Calculated properties

## Ir substituting for Al at the metastable form of the coincidence interface of IrAl(110) with O-terminated α-quartz SiO2(0001), one antisite atom per 1.27 nm², matched at 10:6 surface cells, rotated by 0°, SiO2 strained by 1.4% and -0.6%
r2SCAN results
remark: not checked against measurements; an idealized interface, with no sites tried inside the SiO2; the partner has distorted; the clean interface may be only metastable; the host has moments that may be an artifact; the conductor would break within itself first; the fracture surfaces are metastable; the bare oxygen-rich face may have a lower form
surface segregation energy E_seg^surf relative to the antisite in bulk IrAl, antisite on the IrAl fracture surface (negative if bound): -2.00 eV